When Na4PNF2 (P3m1) is calculated with GGA-PBE, the density of states within about 0.2 eV of the Fermi level is 0.192 states/eV per atom. We ran GGA-PBE on Ni2SSe (P-6m2) (at 1.5 GPa) and found that its density of states within about 0.2 eV of the Fermi level is 0.617 states/eV per atom and its mean Fermi velocity is 3.815 10⁵ m/s. When Ni2Sn (P63/mmc) (at 10 GPa) is calculated with vdW-DF-cx, the density of states within about 0.2 eV of the Fermi level is 0.590 states/eV per atom. We ran WC on LaVO3 (Pm-3m) (remark: not the ground state) and found that its density of states within about 0.2 eV of the Fermi level is 0.556 states/eV per atom and its spin polarisation near the Fermi level is 22.61 %. When Li3AuBr4 (I4/mmm) is calculated with GGA-PBEsol, the density of states within about 0.2 eV of the Fermi level is 0.089 states/eV per atom. We ran r²SCAN on Mn3IrAl3Sn (P-6m2) (-2.4% isotropic strain within the (0001) plane) (remark: doubtful) and found that its density of states within about 0.2 eV of the Fermi level is 0.762 states/eV per atom and its spin polarisation near the Fermi level is -48.05 %. We ran RPBE on BiSb (Fm-3m) (remark: doubtful) and found that its density of states within about 0.2 eV of the Fermi level is 0.229 states/eV per atom. We ran GGA-PBEsol on BaZrGe2 (Pmn21) (-2% [010] uniaxial strain) and found that its density of states within about 0.2 eV of the Fermi level is 0.616 states/eV per atom, its energy relative to the unstrained cell is 2.944 meV/atom and its uniaxial stress, positive in tension is -1.821 GPa. When NaTl-type LiIn is calculated with RPBE, the density of states within about 0.2 eV of the Fermi level is 0.225 states/eV per atom and the mean Fermi velocity is 6.498 10⁵ m/s. We ran optB88-vdW on ordered MnSe0.5Te0.5 (P-6m2) (remark: doubtful) and found that its density of states within about 0.2 eV of the Fermi level is 0.055 states/eV per atom. We ran GGA-PBEsol on HgMnTe2 (P-3m1) and found that its density of states within about 0.2 eV of the Fermi level is 0.514 states/eV per atom, its mean Fermi velocity is 3.664 10⁵ m/s and its largest spin moment on one atom is 2.686 μB. When Ni2GeSi (Pmc21) is calculated with GGA-PBE, the density of states within about 0.2 eV of the Fermi level is 0.279 states/eV per atom. We ran DFT-LDA on NaCl-type SnSb and found that its density of states within about 0.2 eV of the Fermi level is 0.440 states/eV per atom and its mean Fermi velocity is 13.74 10⁵ m/s. When a two-dimensional (2D) nanosheet of Fe2AsCl (uniaxially strained by -1.6% along a shortest lattice vector) is calculated with GGA-PBEsol, the density of states within about 0.2 eV of the Fermi level is 0.475 states/eV per atom, the spin polarisation near the Fermi level is 38.36 %, the largest spin moment on one atom is 2.360 μB, the energy relative to the unstrained cell is -0.363 meV/atom and the uniaxial stress, positive in tension is 0.194 N/m. When CuO (P42/mmc) (-2% [100] uniaxial strain) is calculated with GGA-PBEsol, the density of states within about 0.2 eV of the Fermi level is 0.547 states/eV per atom, the mean Fermi velocity is 3.010 10⁵ m/s, the energy relative to the unstrained cell is 2.458 meV/atom and the uniaxial stress, positive in tension is -3.385 GPa. We ran GGA-PBEsol on Si2CGe (Cm) (-1% isotropic strain within the (010) plane) (remark: doubtful: the k-mesh, or the interpolation on it, may be too coarse) and found that its density of states within about 0.2 eV of the Fermi level is 0.163 states/eV per atom. When Ta2Nb3CN4 (I4/mmm) is calculated with GGA-PBE, the density of states within about 0.2 eV of the Fermi level is 0.420 states/eV per atom. We ran DFT-LDA on Al2PCl (P-6m2) and found that its density of states within about 0.2 eV of the Fermi level is 0.277 states/eV per atom. When Si3C (P21/m) (in the unit cell of Ge3C) is calculated with GGA-PBE, the density of states within about 0.2 eV of the Fermi level is 0.181 states/eV per atom. We ran GGA-PBEsol on a two-dimensional (2D) nanosheet of TiSTe (isotropic in-plane strain of +1%) (remark: doubtful) and found that its density of states within about 0.2 eV of the Fermi level is 0.409 states/eV per atom. When Sr2PdWO6 (Fm-3m) is calculated with r²SCAN, the density of states within about 0.2 eV of the Fermi level is 0.304 states/eV per atom. When PbSnPF (Amm2) (at 1 GPa) is calculated with PW91, the density of states within about 0.2 eV of the Fermi level is 0.245 states/eV per atom and the mean Fermi velocity is 5.479 10⁵ m/s. We ran r2SCAN+rVV10 on NbW2Ge3Si3 (I4mm) (-2% isotropic strain within the (100) plane) and found that its density of states within about 0.2 eV of the Fermi level is 0.221 states/eV per atom. When CoPdSbAs (Pmm2) (-1.2% biaxial strain in the (001) plane) is calculated with WC, the density of states within about 0.2 eV of the Fermi level is 0.588 states/eV per atom. We ran r²SCAN on Pb4C3Ge (Amm2) (-3% isotropic strain within the (010) plane) and found that its density of states within about 0.2 eV of the Fermi level is 0.181 states/eV per atom and its mean in-plane stress, positive in tension is -3.975 GPa. We ran rSCAN on TiNbN2 (Pmm2) (on the lattice of TiWN2) and found that its density of states within about 0.2 eV of the Fermi level is 0.561 states/eV per atom and its mean Fermi velocity is 3.036 10⁵ m/s. We ran TPSS on V2S5 (Cmmm) (at 1.5 GPa) and found that its density of states within about 0.2 eV of the Fermi level is 0.460 states/eV per atom, its spin polarisation near the Fermi level is 9.57 % and its largest spin moment on one atom is 0.701 μB. We ran DFT-LDA on LiAgSn2 (P-3m1) (in the unit cell of LiCuSn2) and found that its density of states within about 0.2 eV of the Fermi level is 0.399 states/eV per atom and its mean Fermi velocity is 9.978 10⁵ m/s. We ran DFT-LDA on Co2Fe (I4/mmm) and found that its density of states within about 0.2 eV of the Fermi level is 0.817 states/eV per atom, its mean Fermi velocity is 3.667 10⁵ m/s, its spin polarisation near the Fermi level is -52.92 % and its largest spin moment on one atom is 2.549 μB. We ran GGA-PBEsol on PtGe2 (Pnnm) (+2% biaxial strain in the (001) plane, other dimensions held) and found that its density of states within about 0.2 eV of the Fermi level is 0.378 states/eV per atom, its energy relative to the unstrained cell is 13.79 meV/atom and its mean in-plane stress, positive in tension is 6.632 GPa. We ran DFT-LDA on beta-Ti (at 1.5 GPa) and found that its density of states within about 0.2 eV of the Fermi level is 2.236 states/eV per atom and its mean Fermi velocity is 3.046 10⁵ m/s. When Si3Ge2Sn (P3m1) (-2% [1-100] uniaxial strain) is calculated with GGA-PBE, the density of states within about 0.2 eV of the Fermi level is 0.089 states/eV per atom, the energy relative to the unstrained cell is 3.119 meV/atom and the uniaxial stress, positive in tension is -1.907 GPa.